Calculated properties

crystal, system, method, remark, result
amorphous InGaO_x (In/Ga = 2/1), "O atom (bonded to 1 In and 3 Ga; to 1 In and 2 Ga without the defect; 3.05 Å from the defect) at interstitial H (charge -1; as a hydroxyl; nearest metals In at 2.4 Å, Ga at 2.4 Å, In at 2.6 Å, In at 2.6 Å and In at 3.1 Å)", r2SCAN, "such values missed their lab check; a learned potential made the glass; metals trap two of the electrons, and in HSE06 such forms are almost never as stable as charge +1; includes a lasting rearrangement of the glass", ¹⁷O C_Q 4.08 MHz; EFG asymmetry parameter η 0.42
amorphous indium gallium zinc oxide with an atomic ratio of In:Ga:Zn = 3:2:1, "O atom (bonded to 3 Ga and 1 Zn; 2.68 Å from the defect) at interstitial H (charge -1; as H on metal; nearest metals In at 1.8 Å, Ga at 2.0 Å, Zn at 2.0 Å, Ga at 2.8 Å and Ga at 3.1 Å)", r2SCAN, such values missed their lab check; a learned potential made the glass; usually not the lowest form at this charge, ¹⁷O C_Q -1.89 MHz; EFG asymmetry parameter η 0.21
amorphous GaZnO_x (Ga/Zn = 1/1), "O atom (bonded to 4 Zn; 3.22 Å from the defect) at an O vacancy holding one H (charge -1; as H on metal; the missing O was bonded to 2 Ga and 2 Zn; nearest metals Ga at 1.1 Å, Ga at 1.7 Å, Zn at 2.3 Å, Zn at 2.4 Å and Zn at 3.5 Å)", r2SCAN, such values missed their lab check; a learned potential made the glass; metals trap two of the electrons, ¹⁷O C_Q -1.45 MHz; EFG asymmetry parameter η 0.55
amorphous InZnO_x (In/Zn = 1/3), "O atom (bonded to 1 In and 3 Zn; 2.78 Å from the defect) at interstitial H (charge +1; as a hydroxyl; nearest metals Zn at 2.4 Å, Zn at 2.5 Å, In at 2.6 Å, In at 2.9 Å and Zn at 2.9 Å)", LAK on r2SCAN geometries, such values missed their lab check; a learned potential made the glass; includes a lasting rearrangement of the glass, ¹⁷O C_Q 2.40 MHz
amorphous In-Ga oxide (In:Ga = 1:2), "O atom (bonded to 3 Ga at 1.88 to 1.99 Å), defect-free, quenched sample 3", r2SCAN, such values missed their lab check; a learned potential made the glass, ¹⁷O C_Q 5.46 MHz; EFG asymmetry parameter η 0.58
amorphous GaZnO_x (Ga/Zn = 1/5), "O atom (bonded to 4 Zn; 3.24 Å from the defect) (the higher in coupling of 2 such) at an O vacancy (charge 0; the missing O was bonded to 4 Zn; nearest metals Zn at 1.5 Å, Zn at 1.5 Å, Zn at 1.9 Å, Zn at 2.4 Å and Zn at 3.4 Å)", r2SCAN, such values missed their lab check; a learned potential made the glass, ¹⁷O C_Q 1.89 MHz; EFG asymmetry parameter η 0.41
amorphous InZnO_x (In/Zn = 1/2), "O atom (bonded to 1 In and 3 Zn; 3.48 Å from the defect) at an O vacancy holding one H (charge -1; as H on metal; the missing O was bonded to 4 Zn; nearest metals Zn at 1.7 Å, Zn at 1.7 Å, Zn at 1.9 Å, Zn at 2.3 Å and Zn at 3.2 Å)", r2SCAN, "such values missed their lab check; a learned potential made the glass; it may ionize in a larger cell; metals trap two of the electrons, and in HSE06 such forms are almost never as stable as charge +1", ¹⁷O C_Q 4.79 MHz; EFG asymmetry parameter η 0.17
amorphous indium gallium zinc oxide with an atomic ratio of In:Ga:Zn = 1:4:1, "O atom (bonded to 1 Ga and 1 Zn; to 1 In, 1 Ga and 1 Zn without the defect; 1.43 Å from the defect) at interstitial H (charge -1; as a hydroxyl; nearest metals Zn at 2.4 Å, Ga at 2.5 Å, In at 2.6 Å, Zn at 2.7 Å and Zn at 2.7 Å)", HSE06 on r2SCAN geometries, "such values missed their lab check; a learned potential made the glass; it may ionize in a larger cell; metals trap two of the electrons, and in HSE06 such forms are almost never as stable as charge +1", ¹⁷O C_Q -6.16 MHz
amorphous indium gallium zinc oxide with an atomic ratio of In:Ga:Zn = 10:1:1, "O atom (bonded to 3 In; 2.61 Å from the defect) at an O vacancy with one H 2.5 Å away (charge -1; as H on metal; the missing O was bonded to 3 In and 1 Ga; the metals nearest to the vacant site are Ga at 1.6 Å, In at 2.1 Å, In at 2.2 Å, In at 2.4 Å and In at 3.6 Å)", HSE06 on r2SCAN geometries, "such values missed their lab check; a learned potential made the glass; the structure isn't a minimum in HSE06; metals trap two of the electrons, and in HSE06 such forms are almost never as stable as charge +1", ¹⁷O C_Q 6.19 MHz
amorphous indium gallium zinc oxide with an atomic ratio of In:Ga:Zn = 1:2:1, "O atom (bonded to 1 In, 1 Ga and 1 Zn at 1.83 to 2.16 Å), defect-free, quenched sample 5", r2SCAN, such values missed their lab check; a learned potential made the glass, ¹⁷O C_Q 6.38 MHz; EFG asymmetry parameter η 0.52
amorphous InZnO_x (In/Zn = 2/1), "O atom (bonded to 2 In and 2 Zn at 2.04 to 2.31 Å), defect-free, quenched sample 7", r2SCAN, such values missed their lab check; a learned potential made the glass, ¹⁷O C_Q -2.95 MHz; EFG asymmetry parameter η 0.71
amorphous indium gallium zinc oxide with an atomic ratio of In:Ga:Zn = 5:1:6, "O atom (bonded to 1 In and 3 Zn; 3.65 Å from the defect) at an O vacancy holding one H (charge +1; as H on metal; the missing O was bonded to 2 In and 1 Ga; nearest metals Ga at 1.8 Å, In at 2.5 Å, In at 2.5 Å, Zn at 3.2 Å and In at 3.6 Å)", HSE06 on r2SCAN geometries, such values missed their lab check; a learned potential made the glass, ¹⁷O C_Q 3.20 MHz
amorphous GaZnO_x (Ga/Zn = 5/1), "O atom (bonded to 2 Ga and 1 Zn; 3.16 Å from the defect) at an O vacancy with one H 2.8 Å away (charge -1; as H on metal; the missing O was bonded to 3 Ga; the metals nearest to the vacant site are Ga at 1.5 Å, Ga at 1.6 Å, Ga at 2.3 Å, Ga at 2.9 Å and Ga at 3.1 Å)", LAK on r2SCAN geometries, such values missed their lab check; a learned potential made the glass; metals trap two of the electrons, ¹⁷O C_Q 4.84 MHz
amorphous In-Ga oxide (In:Ga = 1:5), "O atom (bonded to 3 Ga at 1.82 to 1.96 Å) (the lower in coupling of 2 such), defect-free, quenched sample 5", HSE06 on r2SCAN geometries, such values missed their lab check; a learned potential made the glass, ¹⁷O C_Q 4.32 MHz
amorphous GaZnO_x (Ga/Zn = 1/2), "O atom (bonded to 2 Ga and 1 Zn at 1.82 to 1.95 Å), defect-free, quenched sample 6", HSE06 on r2SCAN geometries, such values missed their lab check; a learned potential made the glass, ¹⁷O C_Q 5.11 MHz
amorphous GaZnO_x (Ga/Zn = 2/1), "O atom (bonded to 3 Ga; 2.99 Å from the defect) at an O vacancy (charge 0; the missing O was bonded to 3 Ga; nearest metals Ga at 1.4 Å, Ga at 1.5 Å, Ga at 2.8 Å, Ga at 3.4 Å and Ga at 3.6 Å)", LAK on r2SCAN geometries, such values missed their lab check; a learned potential made the glass; includes a lasting rearrangement of the glass, ¹⁷O C_Q 6.13 MHz
amorphous indium gallium zinc oxide with an atomic ratio of In:Ga:Zn = 2:1:3, "O atom (neighbours Zn at 1.90 Å (which has 4 O), Ga at 1.92 Å (4 O), Zn at 1.96 Å (4 O), In at 2.27 Å (6 O); 2.8 Å from the defect) at an O vacancy (charge +2; the missing O was bonded to 2 In and 1 Zn; nearest metals Zn at 2.4 Å, Zn at 2.6 Å, In at 2.7 Å, In at 3.0 Å and In at 3.1 Å)", r2SCAN, such values missed their lab check; a learned potential made the glass, ¹⁷O C_Q -2.00 MHz; EFG asymmetry parameter η 0.81
amorphous indium gallium zinc oxide with an atomic ratio of In:Ga:Zn = 2:3:1, "O atom (bonded to 1 In, 1 Ga and 1 Zn; 3.74 Å from the defect) at interstitial H (charge +1; as a hydroxyl; nearest metals Zn at 2.3 Å, Zn at 2.4 Å, Ga at 2.4 Å, Ga at 2.5 Å and In at 3.0 Å)", LAK on r2SCAN geometries, such values missed their lab check; a learned potential made the glass, ¹⁷O C_Q 4.94 MHz
amorphous InGaZnO4 (cooled at 3 K/ps), "O atom (bonded to 2 Ga and 1 Zn; 3.85 Å from the defect) at interstitial H (charge -1; as a hydroxyl; nearest metals Ga at 2.4 Å, Zn at 2.4 Å, In at 2.5 Å, In at 2.8 Å and Ga at 3.3 Å)", r2SCAN, "such values missed their lab check; a learned potential made the glass; it may ionize in a larger cell; metals trap two of the electrons, and in HSE06 such forms are almost never as stable as charge +1; includes a lasting rearrangement of the glass; the sign means little, as η is near 1", ¹⁷O C_Q -5.34 MHz; EFG asymmetry parameter η 0.98
amorphous indium gallium zinc oxide with an atomic ratio of In:Ga:Zn = 1:3:2, "O atom (neighbours Ga at 1.87 Å (which has 4 O), Zn at 2.13 Å (5 O), Ga at 2.19 Å (5 O), In at 2.26 Å (6 O); 2.6 Å from the defect) at an O vacancy (charge +2; the missing O was bonded to 1 In and 2 Ga; nearest metals In at 2.2 Å, Ga at 2.4 Å, Ga at 2.8 Å, Ga at 2.9 Å and Zn at 3.0 Å)", LAK on r2SCAN geometries, such values missed their lab check; a learned potential made the glass, ¹⁷O C_Q -3.64 MHz; EFG asymmetry parameter η 0.30
amorphous InZnO_x (In/Zn = 5/1), "O atom (neighbours Zn at 1.94 Å (which has 4 O), Zn at 1.98 Å (4 O), In at 2.21 Å (6 O), In at 2.26 Å (5 O); 2.57 Å from the defect) at interstitial H (charge -1; as H on metal; nearest metals Zn at 1.7 Å, In at 2.0 Å, Zn at 2.5 Å, Zn at 3.2 Å and In at 3.3 Å)", r2SCAN, such values missed their lab check; a learned potential made the glass; usually not the lowest form at this charge, ¹⁷O C_Q -1.96 MHz; EFG asymmetry parameter η 0.28
amorphous In-Ga-Zn oxide (In:Ga:Zn = 4:1:1), "O atom (bonded to 3 In; 2.79 Å from the defect) at an O vacancy holding two H (charge +2; as one H on metal and a hydroxyl; the missing O was bonded to 4 In; nearest metals In at 2.1 Å, In at 2.3 Å, In at 2.5 Å, In at 2.6 Å and Ga at 3.3 Å)", LAK on r2SCAN geometries, such values missed their lab check; a learned potential made the glass, ¹⁷O C_Q 5.64 MHz
amorphous In-Zn oxide (In:Zn = 1:5), "O atom (bonded to 4 Zn; 3.23 Å from the defect) at an O vacancy (charge +2; the missing O was bonded to 2 In and 2 Zn; nearest metals In at 2.4 Å, In at 2.5 Å, Zn at 2.6 Å, Zn at 2.6 Å and Zn at 3.4 Å)", HSE06 on r2SCAN geometries, such values missed their lab check; a learned potential made the glass, ¹⁷O C_Q 2.47 MHz
amorphous In-Ga-Zn oxide (In:Ga:Zn = 1:3:6), "O atom (bonded to 5 Zn; to 4 Zn without the defect; 3.09 Å from the defect) at an O vacancy with one H 2.5 Å away (charge -1; as H on metal; the missing O was bonded to 1 Ga and 2 Zn; the metals nearest to the vacant site are Zn at 1.3 Å, Ga at 1.7 Å, Ga at 2.8 Å, Zn at 2.9 Å and Zn at 3.4 Å)", r2SCAN, "such values missed their lab check; a learned potential made the glass; metals trap two of the electrons, and in HSE06 such forms are almost never as stable as charge +1", ¹⁷O C_Q -1.15 MHz; EFG asymmetry parameter η 0.55
amorphous InGaO_x (In/Ga = 3/1), "O atom (bonded to 3 In at 2.09 to 2.14 Å), defect-free, quenched sample 6", HSE06 on r2SCAN geometries, such values missed their lab check; a learned potential made the glass, ¹⁷O C_Q 5.55 MHz
am-Ga2O3, "O atom (bonded to 3 Ga; 1.97 Å from the defect) at an O vacancy with one H 3.0 Å away (charge -1; as H on metal; the missing O was bonded to 3 Ga; the metals nearest to the vacant site are Ga at 1.0 Å, Ga at 1.8 Å, Ga at 2.5 Å, Ga at 3.0 Å and Ga at 3.2 Å)", HSE06 on r2SCAN geometries, such values missed their lab check; a learned potential made the glass; metals trap two of the electrons; includes a lasting rearrangement of the glass, ¹⁷O C_Q 3.71 MHz
amorphous InGaO_x (In/Ga = 1/1), "O atom (bonded to 2 In and 1 Ga; 3.34 Å from the defect) at interstitial H (charge +1; as a hydroxyl; nearest metals In at 2.7 Å, In at 2.7 Å, In at 2.8 Å, Ga at 3.0 Å and Ga at 3.4 Å)", r2SCAN, "such values missed their lab check; a learned potential made the glass; the sign means little, as η is near 1", ¹⁷O C_Q 4.56 MHz; EFG asymmetry parameter η 0.90
amorphous InZnO_x (In/Zn = 1/1), "O atom (bonded to 2 In and 2 Zn at 1.93 to 2.27 Å), defect-free, quenched sample 7", HSE06 on r2SCAN geometries, such values missed their lab check; a learned potential made the glass, ¹⁷O C_Q 2.75 MHz